Calculated properties

## Ra2CaPtO6 (Fm-3m), chlorine replacing oxygen, 1 out of 24
PBEsol results
remark: doubtful: the cell isn't fully relaxed
density of states within about 0.4 eV of the Fermi level: 0.629 states/eV per atom

## TaRh2Zn (I4/mmm), (100) facet, film thickness 8.1 Å
BLYP results
remark: doubtful: it includes the strain energy of another functional's geometry
surface energy: 1.54 J/m2

## FeNiGa2 (P4/mmm), silicon replacing gallium, 1 out of 16
HSE06 results
density of states within about 0.4 eV of the Fermi level: 0.218 states/eV per atom

## CaLaSi2 (Cmcm)
HSE06 results
density of states within about 0.2 eV of the Fermi level: 0.404 states/eV per atom